With BEEF-vdW + harmonic transition-state theory on rescaled rev-vdW-DF2 geometries and vibrations, we obtain for outward diffusion of F at the Ru/Si-terminated CsCl-type RuSi(110) surface (1.4 F atoms/nm², from the most stable subsurface site within 2.15 Å of the surface to the most stable surface site) (remark: not checked against measurements; the shallow and deep sites lie at nearly one depth; a host atom moved far off its site; metastable, as a structure with a displaced host atom lies lower; rough, as the saddle is mainly a motion of other atoms; the saddle leads to a state with a displaced host atom) a log10 of the rate coefficient in 1/s at 200 °C of 12.5, a log10 of the rate coefficient in 1/s at 300 °C of 12.5 and a log10 of the rate coefficient in 1/s at 400 °C of 12.6.

With r²SCAN, we obtain for a B–H defect pair (B_In–H_i) in indium phosphide (charge +1, C3v symmetry, atom: the defect's H, with 1 P as neighbours) an ωE (stiffest axis, all other atoms clamped) of 2298 cm⁻¹, an Einstein-oscillator wavenumber ν̃_E for one atom vibrating along its second-stiffest axis in an otherwise rigid lattice of 551 cm⁻¹ and a single-atom vibrational frequency in the softest direction with all other atoms frozen of 547 cm⁻¹.